Q: What does PBEsol give for Si: silicon with 2 B added and 4 Si removed, in charge state −1, structure 34e637?
A: The energy from the start is -3.22 eV.